First-principles data

CaLaPuN3 (P21/m) | r²SCAN shifted to the HSE06 gap | static refractive index n(0) 2.94 | electronic dielectric constant 8.62 | refractive index n (λ = 589 nm) 3.60 | optical birefringence (λ → ∞) 0.093 | birefringence Δn at 589 nm 1.293 | photon energy at which the direct absorption coefficient reaches 1 μm⁻¹ 1.32 eV